DFT results

rhombohedral AlKC2O6 (R-3) was studied in r2SCAN meta-GGA, where its lowest ω_opt(Γ) (< 0 if imaginary) equals 128.6 cm⁻¹, its direction-averaged optical dielectric constant equals 2.471, its long-wavelength index of refraction (isotropic average) equals 1.572 and its double refraction (ne − no) equals -0.173.

Within HISS, SrPbWO6 (P312) is found to have a calculated lowest direct bandgap of 3.533 eV.

NiCu2Sn4 (C2/m) (+2% uniaxial strain along [001]) was studied in PET-OMat-S (machine-learned potential) (remark: without LO-TO splitting), where its highest optical phonon frequency at Γ equals 213 cm⁻¹.

Within PET-MAD-S 1.6 (machine-learned potential), rhombohedral bismuth lead tin oxide (Bi2PbSnO6) (R-3) is found to have a VRH shear modulus G of 34.22 GPa, a VRH-averaged elastic modulus E of 88.09 GPa, a C11 of 130.8 GPa, a C12 of 72.53 GPa, a C13 of 27.70 GPa and a C33 of 114.9 GPa.

2H-YCuO2 (P63/mmc) (+1% biaxial strain in the (0001) plane) was studied in GW (G₀W₀@r2SCAN), where its calculated energy gap equals 3.6 eV. Experiment gives unstrained YCuO2 (phase not stated) an optical gap of 3.5 eV.

MgPt6Sn (P4/mmm) was studied in GGA-PBEsol, where its C33 equals 301.7 GPa, its C44 equals 101.3 GPa, its Poisson's ratio (Voigt–Reuss–Hill average) equals 0.332, its polycrystalline longitudinal elastic wave velocity vl equals 4.361 km s⁻¹, its transverse elastic wave velocity in the polycrystal equals 2.185 km s⁻¹ and its elastic Debye temperature θD equals 292.7 K.

monoclinic intermetallic In2Mg (C2/m) was studied in GGA-PBEsol, where its average distance from the Mg site to its 12 nearest neighbors equals 3.210 Å.

Within DFT-LDA, TaZrC2 (Pmmn) is found to have a density of states within about 0.2 eV of the Fermi energy of 0.285 states/eV per atom.